Simulation summary

NaYbS2 (R-3m), +1% uniaxial strain along [0001] by r²SCAN (remark: 4f levels left out) => strain energy 0.481 meV atom⁻¹, tension-positive uniaxial stress 0.692 GPa
Hf2TiCN2 (Imm2) by GGA-PBEsol => ΔHf -1.66 eV atom⁻¹